Simulation summary

crystal; symmetry; system; method; result; experimental value
BaCuF4; Cmcm; -; HSE06; "computed minimum vertical gap between the valence and conduction bands 4.46 eV; mass density 5.25 g/cc"; -
Fe3Pt; Pm-3n; transition: Curie; PBE force theorem, Monte Carlo; T_C (magnetic force theorem) 1394 K; Fe3Pt (L1_2, Pm-3m): Curie temperature 441 K (single crystal, degree of order S = 0.88)
NaBrF2; C2/m; -; r2SCAN; bulk modulus K 28 GPa; -
Ba3BiO3I3; P21/m; -; HSE06; computed minimum vertical gap between the valence and conduction bands 4.36 eV; -
Cs2Pb2O3; I213; -; HSE06; computed minimum vertical gap between the valence and conduction bands 2.46 eV; -
Ca2Cu3O4Cl2; I4/mmm; -; r2SCAN; volume per atom 15.8 Å3/atom; -
GaGe2Br7; P-1; gap: HSE06, wavelength: 589, thickness: 500; an independent-particle absorption spectrum (r2SCAN+D4, shifted to HSE06's gap); "computed offset of the absorption edge above E_g 0.17 eV; variation of the optical absorption onset with polarisation 0.07 eV; absorption coefficient at 589 nm 0.00 per μm; theoretical maximum solar cell efficiency for a film 500 nm thick 0.1 %; refractive index at a wavelength of 589 nm 2.17; optical anisotropy Δn (589 nm) 0.076"; -
Sr2ZrCl8; C2/c; -; r2SCAN+rVV10; volume per atom 27.2 Å3/atom; -